Computed values

reactant complex of the gas-phase abstraction Ta((CH3)3CN)(N(CH3)2)3 + OH → Ta((CH3)3CN)(CH3NCH2)(N(CH3)2)2 + H2O, doublet | PBE0-D3(BJ)//ωB97X-D3(BJ) (remark: not checked against measurements) | enthalpy relative to the separated reactants at 298 K: -207.9 kJ mol⁻¹
surface reaction CHCN* → CHC* + N* over θ-CuAl2(101) (Al/Cu termination) | optB88-vdW//rev-vdW-DF2 (remark: the same calculation in rev-vdW-DF2 missed its lab check; the surface itself rearranges) | Ea from the adsorbed reactant: 1.09 eV